compound & space group & case & functional & typical distance from Pt to the nearest Pt [Å] & typical distance from Pt to the nearest Cu [Å] & typical distance from Pt to the nearest Al [Å] & typical distance from Cu to the nearest Cu [Å] & typical distance from Cu to the nearest Al [Å] & typical distance from Al to the nearest Al [Å] \\
\hline
Al$_2$Cu & I4/mcm & randomly distributed Pt_Cu substitutional defects, c = 2.9/100 per lattice site, or 9% relative to Cu sites only & GGA-PBEsol & 4.73 & 2.51 & 2.57 & 2.42 & 2.54 & 2.70 \\